Calculated properties

## MgY2Cu2 intermetallic in P4/mbm, no. 127, (100) surface, d_slab = 7.6 Å
HSE06 results
E_vac − EF: 3.29 eV

## Ir4CuAl5 in P4/mmm, (101) surface, 8.8 Å film
HSE06 results
E_vac − EF: 4.05 eV

## Nb2Rh intermetallic in I4/mcm, no. 140, (100) surface, d_slab = 12.4 Å
PBEsol results
E_vac − EF: 4.05 eV

## Sc6SiSe5 in C2/m, (010) surface, 11.5 Å film
PBEsol results
E_vac − EF: 3.14 eV

## Ir6Al2B (iridium aluminum boride), film with its surfaces parallel to the (111) planes, thickness: approx. 9 Å, indexing: ordered cell, substitution: In for outermost Al
PBEsol results
E_vac − EF: 5.15 eV

## TaSnPt2Se8 (tantalum tin platinum selenide) in Pm, no. 6, 2D slab, 2-layer
LDA results
E_vac − EF: 5.26 eV

## ScGeTe3, iodine substitutional on tellurium (ITe) (next to 3 Ge and 3 Sc) in a sheet, sublattice concentration 1/12
r2SCAN+SOC results
E_vac − EF: 5.46 eV

## La3Pd intermetallic, film with its surfaces parallel to the (100) planes, thickness ~7 Å, Y replacing the outermost La atoms
PBEsol results
E_vac − EF: 3.07 eV

## Ti2Ir in I4/mmm, (100) surface, 4.6 Å film
PBEsol results
E_vac − EF: 4.08 eV

## CaYPt2 intermetallic, film with its surfaces parallel to the (110) planes, thickness: approx. 10 Å, indexing: ordered cell, substitution: Cd for outermost Ca
HSE06 results
E_vac − EF: 3.60 eV

## PrAl2Si2 in P-3m1, (10-11) surface, 12.7 Å film
PBEsol results
E_vac − EF: 3.64 eV

## Ta3TiC4 (tantalum titanium carbide) in I4/mmm, no. 139, (100) surface, d_slab = 4.4 Å
PBEsol results
E_vac − EF: 3.42 eV

## Ta4Ru intermetallic in I4/m, no. 87, (110) surface, d_slab = 15.3 Å
PBEsol results
E_vac − EF: 4.09 eV

## MgOsO4 (magnesium osmium oxide), film with its surfaces parallel to the (010) planes, ~13 Å slab cut parallel to {110} of the tetragonal parent structure, with Se occupying the outermost O sites
HSE06 results
remark: doubtful
E_vac − EF: 5.60 eV

## NiTeS2(11-20) slab in R-3m, no. 166, d_slab = 3.4 Å
PBEsol results
E_vac − EF: 5.40 eV

## NiCu4Al2 intermetallic in R3m, no. 160, (11-20) surface, d_slab = 5.3 Å
r2SCAN+rVV10 results
E_vac − EF: 4.25 eV

## HfTiTaPd intermetallic in P4mm, no. 99, (110) surface, d_slab = 11.4 Å
WC results
E_vac − EF: 4.17 eV

## rocksalt PbPo(110) slab, d_slab = 7.0 Å
PBEsol results
E_vac − EF: 4.41 eV

## Pt2NiCuAl6 intermetallic in Cm, no. 8, (010) surface, d_slab = 6.2 Å
r2SCAN results
E_vac − EF: 4.66 eV

## MgY3Ir3Zn2 intermetallic in Amm2, no. 38, (010) surface, d_slab = 6.1 Å
PBEsol results
E_vac − EF: 3.18 eV

## HfRuNiSi2 (hafnium ruthenium nickel silicide) in I-4m2, no. 119, (100) surface, d_slab = 5.7 Å
HSE06 results
E_vac − EF: 4.52 eV

## TiRh6Al5 intermetallic in Cmmm, no. 65, (010) surface, d_slab = 12.6 Å
HSE06 results
E_vac − EF: 4.98 eV

## V2Al3 intermetallic in P4132, no. 213, (001) surface, d_slab = 8.3 Å
HSEsol results
E_vac − EF: 4.30 eV

## MgNiIn intermetallic in Pnma, no. 62, (010) surface, d_slab = 8.6 Å
rev-vdW-DF2 results
E_vac − EF: 4.18 eV

## Hf3RhCo2 intermetallic in P4/mmm, no. 123, (101) surface, d_slab = 11.9 Å
PBEsol results
E_vac − EF: 4.00 eV

## Ir3Sn4 intermetallic in R-3m, no. 166, (10-11) surface, d_slab = 3.6 Å
HSE06 results
E_vac − EF: 4.24 eV

## LaPt2ZnSi in P4/nmm, (100) surface, 8.4 Å film
LDA results
E_vac − EF: 3.93 eV

## PtAg intermetallic, film with its surfaces parallel to the (110) planes, film thickness ~8 Å, {100}-oriented with respect to the parent cubic axes, Au in place of the outermost Ag
r2SCAN results
E_vac − EF: 5.32 eV

## Pt2Pd7 intermetallic in P-62m, no. 189, (10-10) surface, d_slab = 13.1 Å
HSE06 results
E_vac − EF: 5.53 eV

## MnCoGa intermetallic in I4mm, no. 107, (100) surface, d_slab = 7.4 Å
HSE12 results
E_vac − EF: 3.55 eV

## ordered InSbSe1.5Te1.5 in P1, no. 1, 2D slab, 2-layer
PBEsol+D3(BJ) results
remark: doubtful
E_vac − EF: 5.30 eV

## CaLa2Cu3 intermetallic in P4/mmm, no. 123, (110) surface, d_slab = 10.0 Å
r2SCAN results
E_vac − EF: 2.75 eV